With HSE06 hybrid DFT, we obtain for Cd2HgBe2Se5 in R3m (lattice parameters set to Cd2HgBe2S5 values) a calculated band-gap energy of 1.7 eV. With DFT (PBEsol), we obtain for Ba4N2FCl in R-3m a calculated band-gap energy of 0.9 eV.